Simulation summary

4H-SiC–a-Sc0.6Ga0.4O1.5 interface
functional: dielectric-dependent PBE0
remark: a learned potential made the glass
theoretical Eg (insulator): 5.43 eV

4H-SiC–a-TbO0.91N0.39 interface
functional: dielectric-dependent PBE0
remark: a learned potential made the glass; 4f levels left out
theoretical Eg (insulator): 3.20 eV